When tetragonal CrAu₄ (I4/m, no. 87) is calculated with r2SCAN meta-GGA, the crystal density is 16.35 g/cm^3, the energy relative to the most stable decomposition products is -5 meV atom⁻¹, the cohesive energy per atom is 3.52 eV per atom and the density of states at the Fermi energy is 0.25 per eV per atom.
When zinc-blende InP (F-43m, no. 216) is calculated with r2SCAN meta-GGA, the crystal density is 4.70 g/cm^3, the energy relative to the most stable decomposition products is -281 meV atom⁻¹ and the cohesive energy per atom is 3.27 eV per atom. When InP (F-43m) is measured, the density is 4.78 g/cm³ (single crystal, 298 K) and the cohesive energy is 3.48 eV per atom.
We ran r2SCAN meta-GGA on orthorhombic GdAu (Cmcm, no. 63) and found that its crystal density is 12.02 g/cm^3, its energy relative to the most stable decomposition products is -80 meV atom⁻¹, its cohesive energy per atom is 4.61 eV per atom and its density of states at the Fermi energy is 0.62 per eV per atom.
When monoclinic SrCdIn (C2/m, no. 12) is calculated with r2SCAN meta-GGA, the crystal density is 5.95 g/cm^3, the energy relative to the most stable decomposition products is 10 meV atom⁻¹, the cohesive energy per atom is 2.27 eV per atom and the density of states at the Fermi energy is 0.41 per eV per atom.